Crystal  Theory  Remark  log10(k∞,max/s⁻¹) at 200 °C  log10(k∞,max/s⁻¹) at 300 °C  log10(k∞,max/s⁻¹) at 400 °C
gas-phase reaction Mo(iPrCp)2H2 → Mo(iPrCp)H2 + iPrCp  a collision-limit estimate on ωB97M(2)//PBE0-D3(BJ)  not checked against measurements; far from the other functionals; a ground state's spin is unsure  -36.5  -25.9  -18.5
the gas-phase reaction SiMe3(OiPr) → SiMe2(OiPr) + Me  a collision-limit estimate on CCSD(T)//PBE0-D3(BJ)  not checked against measurements  -24.0  -16.5  -11.3
gas-phase reaction BI → B + I  a collision-limit estimate on ωB97M(2)//PBE0-D3(BJ)  not checked against measurements  -20.9  -14.6  -10.2
gas-phase reaction ReCp(CO)2(NH3) → ReCp(CO)(NH3) + CO  a collision-limit estimate on PBE0-D3(BJ)  not checked against measurements  -13.6  -8.0  -4.1
gas-phase reaction Si(OH) → Si + OH  a collision-limit estimate on PBE0-D3(BJ)  not checked against measurements  -37.3  -28.0  -21.5
gas-phase reaction SbH2(iBu) → SbH2 + iBu  a collision-limit estimate on r2SCAN-D4//PBE0-D3(BJ)  not checked against measurements  -3.7  0.2  3.0
gas-phase reaction ZrCl3(NMe2) → ZrCl3 + NMe2  a collision-limit estimate on CCSD(T)//PBE0-D3(BJ)  not checked against measurements  -23.2  -15.9  -10.7
gas-phase reaction [AlH2(OtBu)]2 → 2 AlH2(OtBu)  a collision-limit estimate on ωB97M-V//PBE0-D3(BJ)  not checked against measurements  -7.8  -2.8  0.7